Computed values

rhombohedral potassium vanadium sulfide KVS2 in R3m, rhombohedral; GGA-PBE; net moment 0.50 μB/atom
cubic Pt3Fe intermetallic in Pm-3m, cubic, lattice fixed to that of Ni3Fe; DFT-LDA; net moment 0.71 μB/atom; vs measured: unstrained Pt3Fe (disordered fcc, Fm-3m): saturation moment per atom = 1 μB (disordered by cold working, low temperature)
tetragonal potassium iron bismuth arsenide KFe2BiAs in I4mm, tetragonal, +2.25% biaxial (100) strain at constant perpendicular cell length; GGA-PBEsol; net moment 0.72 μB/atom
LaMn4Zn8 in I4/mmm; GGA-PBEsol; net moment 0.77 μB/atom